Calculated properties

YRhGe2 (Immm)
functional: r2SCAN
mean interband ε2 from 800 to 2500 nm: 26